DFT results

magnesium tin nitride in R-3m by HSE06 (remark: without LO-TO splitting) → highest zone-center phonon 626 cm⁻¹
C4H12Br4FeP in F-43m by r²SCAN+D3(BJ) (remark: without LO-TO splitting) → highest zone-center phonon 3135 cm⁻¹